Calculated properties

formula, symmetry, case, functional, phonon frequency below which 50% of the heat is carried [1/cm], phonon frequency below which 90% of the heat is carried [1/cm]
CoYC, P42/mmc, at T = 300 K, r2SCAN, 149, 288